Computed values

Sr2GaAl in R3m
functional: HSE06+D3(BJ)
remark: doubtful: differences from other cells or methods may come from unequal k-meshes, smearings or other settings
lowest Γ-point phonon frequency excluding acoustic modes (imaginary reported as negative): 78.20 cm⁻¹

IrPt$_{2}$Ag in No. 47
functional: r²SCAN
remark: without LO-TO splitting
highest-frequency Γ mode without LO–TO splitting: 188 cm⁻¹

CdHg$_{2}$Se$_{3}$ in No. 36
functional: HSEsol
calculated E$_{gap}$: 0.3 eV

MgScPt in No. 63, -1.5% biaxial strain parallel to (001)
functional: HSE06
lowest Γ-point phonon frequency excluding acoustic modes (imaginary reported as negative): 71.58 cm⁻¹

Ba$_{2}$SrS$_{3}$ in No. 71
functional: HSE06
remark: doubtful: it includes the strain energy of another functional's geometry
ΔE$_{f}$: -2.3 eV atom⁻¹

BaSb in No. 189
functional: r²SCAN
remark: without LO-TO splitting
highest-frequency Γ mode without LO–TO splitting: 170 cm⁻¹

Cd$_{2}$Ga$_{2}$O$_{5}$ in No. 160
functional: vdW-DF-cx
remark: doubtful: it includes the strain energy of another functional's geometry
ΔE$_{f}$: -1.5 eV atom⁻¹

Cd$_{2}$HgZnSe$_{4}$ in No. 82
functional: sX-LDA
calculated E$_{gap}$: 1.1 eV

monoclinic As$_{2}$Te$_{3}$, -1% biaxial strain parallel to (001)
functional: PET-MAD-S 1.6+D3(BJ) (machine-learned potential)
lowest Γ-point phonon frequency excluding acoustic modes (imaginary reported as negative): 36.67 cm⁻¹

CsKH$_{2}$ in No. 160, in the CsRbH$_{2}$ lattice
functional: PBEsol+D4
static k value: 9

W$_{3}$V in No. 123
functional: LAK
average Fermi velocity: 6.980 10⁵ m/s

SrMg$_{2}$N$_{2}$ in No. 164
functional: PBEsol
V/N: 14 Å3/atom

Be2Sn2P3As in C2
functional: PBEsol
hole conductivity effective mass (directional harmonic mean): 0.207 m_0
isotropic shear modulus μ (Hill approximation): 48.97 GPa
E$_{VRH}$: 120.7 GPa
polycrystalline Poisson's ratio ν (Hill average): 0.233
v$_{L}$ (polycrystal): 5.669 km s⁻¹

GaB$_{2}$P$_{2}$Sb in No. 156, at a pressure of 10 GPa
functional: PBEsol
lowest Γ-point phonon frequency excluding acoustic modes (imaginary reported as negative): 76.81 cm⁻¹

Ba$_{3}$SrCa$_{4}$Sb$_{4}$ in No. 38
functional: PET-OMat-S (machine-learned potential)
V/N: 37 Å3/atom

HfNb$_{2}$Te$_{6}$ in No. 162
functional: r²SCAN+D3(BJ)
V/N: 28 Å3/atom